Compound	Space group	System	Method	Remark	Result
amorphous HfO2 with 6.7 OH per nm²	-	tetrakis(ethylmethylamido)hafnium adsorbed on a full inhibitor layer of acetylacetone (enol) (bound by Hacac + OH* → C5H7O2* + H2O; 3.3 per nm²), 1.19 nm² cell	HSE06-D3(BJ)//r2SCAN+rVV10	not checked against measurements; crowded by its periodic images; one patch of a glass that a learned potential made	molecular ΔE_ads (negative for binding) -0.83 eV
pristine Mo(110)	-	reaction BuCN → C5H8N* + H* (by C-H scission; BuCN = pentanenitrile), 1.12 nm² cell, gas at 10 Pa	transition-state theory on rev-vdW-DF2//r2SCAN+rVV10	this method missed its lab check on sticking probabilities	Arrhenius parameter E_a for the rate constant from the adsorbed state at 250 °C 0.62 eV; common logarithm of the forward reaction rate coefficient (per second, from the adsorbed state) at 250 °C 6.2; log10 of the backward rate constant (s⁻¹) at 250 °C 5.3; base-10 logarithm of the reactive sticking coefficient, 250 °C 0.0
MoN	Pnma	dissolved Co, rich limits set by the pure elements or spontaneous vacancies, ignoring other compounds	optB86b-vdW on r2SCAN geometries	the same calculation in r2SCAN missed its lab check; the perfect host can distort, which makes this less sure; this route is in doubt	equilibrium E_a for Mo-vacancy-assisted diffusion from the ground-state site, Mo-rich 3.34 eV; N-rich equilibrium activation enthalpy of diffusion via V_Mo, with its most stable site as the zero of energy 2.27 eV
amorphous InGaZnO4 (a-InGaZnO4)	-	Zn atom (neighbours O at 1.89, 1.91, 1.99 and 2.14 Å; nearest metal Zn at 2.83 Å; 2.48 Å from the defect) at an O vacancy (charge +2; the missing O was bonded to 1 In and 2 Zn; nearest metals In at 2.2 Å, Zn at 2.4 Å, Zn at 2.5 Å, Ga at 2.7 Å and Ga at 2.8 Å)	LAK on r2SCAN geometries	such values missed their lab check; a learned potential made the glass	⁶⁷Zn NMR quadrupolar coupling parameter C_Q 28.8 MHz; quadrupole asymmetry parameter η 0.25
bare Ru(0001) surface	-	C atom (bonded to 3 H and N; one of 8 alike) of intact adsorbed Ta(NMe2)5, coverage 0.99 per nm²	r2SCAN ΔSCF on r2SCAN+rVV10 geometries	not checked against measurements; at best metastable, as a reacted form is lower	ΔBE(C 1s) vs. C bonded to 3 H and N in Ta(NMe2)5(g), after adding the work function Φ of the adsorbate-free surface -0.06 eV; initial-state part of the C 1s shift (relative to C bonded to 3 H and N in gaseous Ta(NMe2)5, after adding the adsorbate-free surface's work function) 1.91 eV; final-state (screening) part of the C 1s shift (relative to C bonded to 3 H and N in gaseous Ta(NMe2)5, after adding the adsorbate-free surface's work function) -1.97 eV
β-Si3N4(0001) slab capped with 6.0 NH2/nm² and 6.0 NH/nm²	-	etch step (*N)2(*NH)SiCl + H2O(g) → (*N)2SiCl(OH)···*NH2 (H2O adding across the Si-N back bond (to *NH)), 1.50 nm² cell	r2SCAN+rVV10	-	change in zero-point energy from the adsorbed reactant to the transition state -0.09 eV; vibrational zero-point correction to the saddle-point energy relative to the infinitely separated reactants -0.01 eV; ΔE_ZPE of adsorption into the pre-reaction state 0.08 eV
COH on Rh(211)	-	-	RPBE//rev-vdW-DF2	the same calculation in rev-vdW-DF2 missed its lab check	formation energy referenced to gas-phase CH4, H2O and H2 1.50 eV
Hf(OEt)4 adsorbed on amorphous Al2O3 with 7.2 OH per nm²	-	coverage 0.45 per nm², intact	RPBE-D3//r2SCAN+rVV10	not checked against measurements; one small patch, and a learned potential made the glass; counts from the monomer, though the vapour can be largely dimers; the surface is metastable, as it has a lower form; a bond of the surface opens	binding energy to the surface (negative if bound) -2.19 eV